Simulation summary

Crystal	System	Functional	Remark	H-H separation at the saddle point (bond formed in the reaction) [Å]	d<sub>TS</sub>(Si–O) of the bond formed in the reaction [Å]	O–H separation at the saddle point for the bond that breaks [Å]	Si–H separation at the saddle point for the bond that breaks [Å]	TS imaginary frequency (lower bound) [cm-1]
methylated amorphous SiO<sub>2</sub> with 2.8 × 10¹⁴ Si-CH<sub>3</sub>/cm² and 1.4 × 10¹⁴ OH/cm² (SiOCH model)	reaction O-H* + SiH2I2 → O-SiHI2* + H2, in-plane cell area 1.45 nm²	r2SCAN+rVV10	one patch of a glass that a learned potential made; the slab may have a lower form	1.12	1.81	1.15	1.66	1328